Computed values

At the r²SCAN+SOC level, Al6VMo [P4/mmm, no. 123] shows a mean atomic volume of 15 Å^3/atom.
At the DFT-LDA level, MgGeSe2 [P63mc, no. 186] shows a mean atomic volume of 25 Å^3/atom.
According to PBEsol+D3(BJ), HgLiAgSiTe4 [I-4, no. 82] has a mean atomic volume of 29 Å^3/atom.
At the r²SCAN level, CaMgGe [P4/nmm] shows a mean atomic volume of 24 Å^3/atom.